First-principles data

Crystal, Space group, System, Method, Remark, Result
AlMg2SbN4, Pmn21, -, HSE06, -, calculated direct gap Eg^dir 3.10 eV
Sc2O2Se, P-3m1, -, r2SCAN, -, net spin moment 0.00 Bohr magnetons per atom
BiSr4NTe, I4mm, (101) surface plane, r2SCAN+rVV10, may be polar, specific surface energy 0.82 J/m²
Al5Y9S21, R3, -, "r2SCAN, Reuss's bound at 300 K", -, "BR (300 K, r2SCAN) 63.5 GPa"
Mo3BaO10, P21/c, -, r2SCAN+U, -, E_form -2.22 eV/atom
Pd3Bi2S2, I213, -, r2SCAN, -, calculated bandgap energy 0.00 eV
HfBaS3, Pnma, -, r2SCAN+rVV10, -, E_form -2.16 eV/atom
LiNb2O5, P1, -, r2SCANh, -, net spin moment 0.00 Bohr magnetons per atom